Simulation summary

diamond cubic silicon, Pd–H defect pair (Pd(Si)–H(i)), charge +1, Cs symmetry, local vibrational mode: the highest of 2, mainly a stretch of Pd-H by RPBE at r2SCAN's lattice → harmonic wavenumber (64-site cell, one k-point) 1448 cm-1
(101) face of α-cristobalite SiO2 bearing 2.4 –OSi(CH3)3 and 2.4 –OH groups per square nanometer, band of the rock of CH3 bonded to Si (mixed with the antisymmetric Si-C stretch of CH3 bonded to Si; skeletal bend at Si bonded to three C and O; the 2nd highest in wavenumber of 3 such; 8 modes per cell), 1.6 nm² cell by DFT-PBEsol (remark: such values missed their lab check in r2SCAN+rVV10; one of several forms of this termination) → harmonic wavenumber (intensity-weighted mean) 741 cm-1